crystal & space group & method & result \\
\hline
BaPd₂Sb₂ & P4/nmm, no. 129 & DFT-r2SCAN & density of states at the Fermi energy including spin-orbit interaction 0.51 per eV per atom \\
Dy2AuAl6Si4 & R-3m & DFT-r2SCAN & density of states at the Fermi energy including spin-orbit interaction 0.22 per eV per atom \\
Ir₅Ni & Pmmn, no. 59 & DFT-r2SCAN & density of states at the Fermi energy including spin-orbit interaction 1.19 per eV per atom; cohesive energy per atom with spin-orbit coupling (SOC) 6.06 eV atom⁻¹ \\
K2Cu2IrO6 & R-3m & r2SCAN+U & density of states at the Fermi energy including spin-orbit interaction 0.49 per eV per atom \\